Computed values

Q: What does r²SCAN ΔSCF give for the O_Se–Hᵢ center in 2H-tungsten diselenide (P6₃/mmc, no. 194) (2H polytype, at the measured lattice, charge +1, atom: Se with 3 W at 2.52 Å and 1 O at 2.86 Å, 2.9 Å from the defect) (remark: such values missed their lab check, which had only other elements)?
A: The ΔBE(Se 3d) vs. defect-free bulk is 0.44 eV, the initial-state contribution to the Se 3d core-level shift relative to the perfect crystal is 0.43 eV and the final-state contribution to the Se 3d core-level shift relative to the perfect crystal is 0.01 eV.